First-principles data

crystal  system  functional  remark  result
H$_2$O* ⟶ OH* + H* on a 7.6 nm⁻² O-precovered, Si-terminated PtSi(011) surface (b < a < c)  1.58 nm² cell  r2SCAN+rVV10//rev-vdW-DF2  the same calculation in rev-vdW-DF2 missed its lab check on clean surfaces' barriers; the layer has a lower arrangement that the search missed; the surface itself rearranges; counts from the reactant's rearranged layer; may include a further rebuilding of the surface; any barrier to entering the layer is left out  energy of the transition state relative to the gas-phase reactant -0.36 eV
a shorted capacitor of wurtzite Al0.67Sc0.33N (0001) between Ru(0001) electrodes  8 cation planes thick, ordered alloy with zigzag chains of the rarer cation, hcp Ru strained to fit the film, abrupt single-domain model, with 1 N added for each outermost cation at its top interface, polarized toward the top interface  LDA on r2SCAN+rVV10 geometries  not checked against measurements; includes any change in the interface's reconstruction  energy change from the stoichiometric interface (relative to N2 at 0 K, uncorrected) -1.37 eV per N added
1L Ga$_2$Se$_2$Te (α-In$_2$Se$_3$ prototype, bottom→top Se-Ga-Se-Ga-Te)  the polar form is the one with its fourfold metal below, uniform polarization reversal at fixed lattice  r2SCAN+rVV10  not checked against measurements; the gap closes away from the polar form, so it's sensitive to the k-mesh  switching barrier (from the polar form) 42.43 meV per 5-atom cell; switching barrier (back from the reversed form) 19.52 meV per 5-atom cell
alpha-aluminum oxide  F–C complex (F$_\text{O}$–C$_\text{O}$), charge -3  r²SCAN  such values missed their lab check  initial-state O 1s binding-energy shift from the perfect crystal (one atom 3.5 Å from the defect's centre) -2.13 eV
a-GaZnO (Ga:Zn = 1:2)  Zn atom (bonded to 4 O; 3.96 Å from the defect) at an O vacancy holding one H (charge -1; as H on metal; the missing O was bonded to 1 Ga and 3 Zn; nearest metals Ga at 1.7 Å, Zn at 1.9 Å, Zn at 2.1 Å, Zn at 2.3 Å and Ga at 3.5 Å)  r²SCAN  not checked against measurements; a learned potential made the glass; metals trap two of the electrons, and in HSE06 such forms are almost never as stable as charge +1; without the cell's charged background, about 0.2 eV higher per unit of positive charge; with the core hole its sign may differ  initial-state Zn 1s binding-energy shift (relative to its element's mean in the defect-free film) -0.22 eV; initial-state Zn 1s binding-energy shift (relative to the same atom without the defect) -0.07 eV
the reaction Ni(cyclo[CCHCHCHCH])(NO)* → Ni(NO)* + cyclo[CCHCHCHCH]* on Ni/Si-terminated NiSi(010) (axes b < a < c)  -  r2SCAN+rVV10//rev-vdW-DF2  this method puts whole depositions too far uphill; an adsorbate's ring lies on the surface, and has nearly left its metal  reaction energy (each species adsorbed separately) -0.11 eV
the second transition state in the aqueous cleavage of the Si-N bond of Si(CH3)(NH2)2-NHSiH3 (a cluster model of SiCN) by H3PO4 with H3O⁺  3 further explicit waters, etchant at 1 mol/L, its parts already together, associative path; at this point: H transfer  ωB97M-V/SMD//B3LYP-D4  -  Si-N Wiberg bond order (bond to the leaving group) 0.68; intrinsic atomic orbital charge on the central Si 1.68 e; intrinsic atomic orbital charge on the leaving N -1.07 e
cubic indium(III) oxide  N–N complex (N$_\text{O}$–N$_\text{O}$), charge +2, spin 1, about C2 symmetry, nucleus: In with 4 O at 2.10 to 2.14 Å and 2 N at 2.25 Å, 2.25 Å from the atom with the most spin  DD-PBE0 on HSE06 geometries  the isotropic part lacks core polarization  isotropic ¹¹⁵In hyperfine coupling a -139 MHz; axial ¹¹⁵In hyperfine coupling b (A∥ = a + 2b) 10.5 MHz
reaction Rh(cod)(Cp)* → Rh(cyclo[CH2CH2CHCHCH2CHCHCH])(Cp)* + H* on Rh(211) precovered with 11.2 H per nm²  1.78 nm² cell, cod: 1,5-cyclooctadiene  rev-vdW-DF2  the barrier may be too high, as the path starts above the reactants' lowest state  C-H distance in the transition state (breaking bond) 1.52 Å; magnitude of the transition state's imaginary frequency (rigid slab) 605 cm-1; net Bader charge on the adsorbate in the transition state -0.03 e; zero-point correction to the forward barrier -0.22 eV
a-GaZnO (Ga:Zn = 1:1)  O atom (bonded to 2 Ga and 1 Zn; 3.75 Å from the defect) at an O vacancy with one H 2.2 Å away (charge -1; as H on metal; the missing O was bonded to 1 Ga and 3 Zn; the metals nearest to the vacant site are Zn at 1.5 Å, Zn at 1.9 Å, Zn at 2.1 Å, Ga at 2.3 Å and Ga at 3.4 Å)  HSE06 on r2SCAN geometries  such values missed their lab check; a learned potential made the glass; the structure isn't a minimum in HSE06; metals trap two of the electrons  quadrupole coupling C_Q of ¹⁷O 5.90 MHz
pristine TiN (100) facet  surface N atom (bonded to 5 Ti, and to B of the adsorbate; 0.1 Å above the adsorbate-free surface's top heavy atom) beside intact adsorbed BMe3, coverage 0.86 per nm²  PBEsol ΔSCF on r2SCAN+rVV10 geometries  its lab check passed, but had no case like this  core-level N 1s binding energy (from the Fermi level, calibrated to one measured line) 397.39 eV; core-level N 1s binding-energy shift (relative to the substrate's own line) -0.04 eV
wurtzite zinc(II) oxide  Au substituting for Zn, charge +1, Au relaxed off the site, no free-carrier scattering, 1e20 defects/cm³  HSE06 (partly with r2SCAN force constants) + T-matrix and Boltzmann transport  the same calculation in r2SCAN missed its lab check on dopants that give free carriers; the longest shear waves are probably too slow  mean phonon-defect scattering rate from the mass change alone (0.5 THz) 0.047 ns⁻¹; mean phonon-defect scattering rate from the mass change alone (1 THz) 0.93 ns⁻¹